Calculated properties

With r²SCAN+rVV10 with HSE06 band edges, we obtain for a film of KBiS$_{2}$(10$\bar{1}$4) on SrS(100) a valence offset (film less substrate) of 0.363 eV and a conduction offset (film less substrate) of -1.36 eV.
Calculations on a film of CdSiAs$_{2}$(101) on InP(110) with r²SCAN+rVV10 with HSE06 band edges yield a valence offset (film less substrate) of 0.496 eV and a conduction offset (film less substrate) of 0.568 eV.
Calculations on R-3m CuInO2(01-12) on P42/mnm TiO2(110) with r²SCAN+rVV10 with HSE06 band edges yield a valence offset (film less substrate) of 1.90 eV and a conduction offset (film less substrate) of 0.216 eV.
Calculations on a film of MgGeO$_{3}$(110) on Bi$_{2}$O$_{2}$Se(103) with r²SCAN+rVV10 with HSE06 band edges yield a valence offset (film less substrate) of -2.60 eV and a conduction offset (film less substrate) of 1.03 eV.
With r²SCAN+rVV10 with HSE06 band edges, we obtain for a film of HfGeO$_{4}$(001) on SnO$_{2}$(100) a valence offset (film less substrate) of -0.200 eV and a conduction offset (film less substrate) of 3.19 eV.
With r²SCAN+rVV10 with HSE06 band edges, we obtain for a film of AlAs(110) on MgO(100), fit 2 a valence offset (film less substrate) of 1.88 eV and a conduction offset (film less substrate) of -2.83 eV.
With r²SCAN+rVV10 with HSE06 band edges, we obtain for a film of hexagonal BN(0001) on GaSb(110) a valence offset (film less substrate) of -2.12 eV and a conduction offset (film less substrate) of 2.78 eV.
Calculations on a film of CuSbS$_{2}$(001) on monoclinic Ga$_{2}$O$_{3}$(100) with r²SCAN+rVV10 with HSE06 band edges yield a valence offset (film less substrate) of 2.69 eV and a conduction offset (film less substrate) of 0.165 eV.